Calculated properties

The band of the antisymmetric deformation of CH3 bonded to N (the higher in wavenumber of 2 such; 3 modes per cell) at the reacting site after the step Si-H* + Hf(NEtMe)4 → Si-Hf(NEtMe)3* + HNEtMe on Si(111) with 100% of its topmost atoms present as Si–H (one H each) (1.2 nm² supercell) was studied in r2SCAN+rVV10 (remark: the product may have lower forms), where its harmonic vibrational frequency (intensity-weighted average) equals 1502 cm-1 and its harmonic vibrational frequency upon H-to-D isotopic substitution equals 1073 cm-1. The band of the Si-O stretch of OH bonded to Hf and Si (mixed with the motion of the slab's own bonds; one mode per cell) at the reacting site after the step O-H* + HfBr4 → O-HfBr3* + HBr on α-cristobalite SiO2(101) slab bearing 4.9 single silanols (≡Si-OH) per square nanometer of surface (1.6 nm² supercell) was studied in DFT-PBEsol (remark: such values missed their lab check in r2SCAN+rVV10; the product may have lower forms; less sure, as it couples to atoms that were held), where its harmonic vibrational frequency equals 802 cm-1. Within r2SCAN+rVV10, the band of the symmetric Si-C stretch of CH3 bonded to Si (one mode per cell) at the reacting site after the step O-H* + SiMe3Cl → O-SiMe3* + HCl on hydroxylated (-111)-oriented monoclinic HfO2 surface with 2.3 × 10¹⁴ terminal and 2.3 × 10¹⁴ bridging OH per cm² (1.3 nm² supercell) (remark: such values missed their lab check in r2SCAN+rVV10; the product may have lower forms) is found to have a harmonic vibrational frequency of 621 cm-1 and a harmonic vibrational frequency upon H-to-D isotopic substitution of 546 cm-1. The band of the Si-N stretch of NH2 bonded to Si (mixed with the motion of the slab's own bonds; one mode per cell) at the reacting site after the step N-H* + SiMe3(NMe2) → N-SiMe2(NMe2)* + CH4 on β-Si3N4(0001) covered with NH2 (6.0 nm⁻²) and NH (6.0 nm⁻²) (1.5 nm² supercell) was studied in DFT-PBEsol (remark: such values missed their lab check in r2SCAN+rVV10; the product may have lower forms), where its harmonic vibrational frequency equals 845 cm-1.